[ωB97M-V//ωB97X-D3(BJ)] gaseous SnF2Br, name: bromodifluorotin: Sn 5s contribution to the hole orbital after ionisation without geometry relaxation = 33 %, Br 4p contribution to the hole orbital after ionisation without geometry relaxation = 24 %, Sn 5p contribution to the hole orbital after ionisation without geometry relaxation = 22 %, F 2p contribution to the hole orbital after ionisation without geometry relaxation = 16 %, proportion of the orbital vacated on vertical ionisation lying outside the occupied shells of the free atoms = 4 %, hole-orbital RMS radius (vertical ionisation) = 2.0 angstrom
[ωB97M-V//ωB97X-D3(BJ)] gaseous SnF2, name: tin difluoride: Sn 5s contribution to the hole orbital after ionisation without geometry relaxation = 45 %, F 2p contribution to the hole orbital after ionisation without geometry relaxation = 38 %, Sn 5p contribution to the hole orbital after ionisation without geometry relaxation = 14 %, hole-orbital RMS radius (vertical ionisation) = 1.7 angstrom
[ωB97M-V//ωB97X-D3(BJ)] gaseous SnF3, name: tin trifluoride: Sn 5s contribution to the hole orbital after ionisation without geometry relaxation = 42 %, F 2p contribution to the hole orbital after ionisation without geometry relaxation = 33 %, Sn 5p contribution to the hole orbital after ionisation without geometry relaxation = 20 %, proportion of the orbital vacated on vertical ionisation lying outside the occupied shells of the free atoms = 5 %, hole-orbital RMS radius (vertical ionisation) = 1.7 angstrom
[ωB97M-V//ωB97X-D3(BJ)] gaseous SnCl(OH)2, name: chlorodihydroxotin: Sn 5s contribution to the hole orbital after ionisation without geometry relaxation = 31 %, O 2p contribution to the hole orbital after ionisation without geometry relaxation = 26 %, Sn 5p contribution to the hole orbital after ionisation without geometry relaxation = 22 %, Cl 3p contribution to the hole orbital after ionisation without geometry relaxation = 15 %, proportion of the orbital vacated on vertical ionisation lying outside the occupied shells of the free atoms = 4 %, hole-orbital RMS radius (vertical ionisation) = 1.9 angstrom